{"formula": "Cr2NaF6", "sg": "Pmn2_1", "xc": "r²SCAN", "heat of formation [eV atom⁻¹]": -2.96}
{"formula": "MoVCr2O8", "sg": "Imm2", "xc": "r2SCAN+U", "heat of formation [eV atom⁻¹]": -2.23}
{"formula": "ReKO4", "sg": "Cmcm", "lab value": "ReKO4 (I41/a): formation enthalpy -1105 kJ/mol", "xc": "r²SCAN", "heat of formation [eV atom⁻¹]": -2.01}
{"formula": "TiAgF6", "sg": "C2", "xc": "r2SCAN+U", "heat of formation [eV atom⁻¹]": -2.69}
{"formula": "NiLaAsN", "sg": "P4/nmm", "xc": "r²SCAN", "heat of formation [eV atom⁻¹]": -0.82}
{"formula": "BeY2Ca2N4", "sg": "I4/mmm", "xc": "r²SCAN", "heat of formation [eV atom⁻¹]": -1.48}
{"formula": "Li3CoNbO5", "sg": "P1", "xc": "r2SCAN+U", "heat of formation [eV atom⁻¹]": -2.38}
{"formula": "VLiF3", "sg": "R-3", "xc": "HSE", "heat of formation [eV atom⁻¹]": -3.13}
{"formula": "RbTiC2O6", "sg": "P6_3/mmc", "xc": "r2SCAN+rVV10", "heat of formation [eV atom⁻¹]": -2.09}
{"formula": "leningradite V2Cu3PbO8Cl2", "xc": "r²SCAN", "heat of formation [eV atom⁻¹]": -1.66}
{"formula": "TlSH", "sg": "Cmcm", "xc": "r2SCANh", "heat of formation [eV atom⁻¹]": -0.30}
{"formula": "Lu3O6B", "sg": "P2_1/m", "xc": "GGA-PBE", "heat of formation [eV atom⁻¹]": -3.24}